6H-SiC (P63mc), started as P63mc
functional: MACE-MPA-0 (machine-learned potential)
structural energy difference relative to the P3m1 form: -0.63 meV atom⁻¹

CuAu-I ordered In₀.₅Ga₀.₅As
functional: LDA
remark: doubtful: it includes the strain energy of another functional's geometry
structural energy difference relative to the P3m1 form: -19.58 meV atom⁻¹

Zn2SSe (P-4m2)
functional: r²SCAN
structural energy difference relative to the P3m1 form: -6.03 meV atom⁻¹